{"compound": "monoclinic LiTlCr4O9", "space_group": "C2/m, no. 12", "method": "PBE+U", "magnetic moment [μB per atom]": 0.53}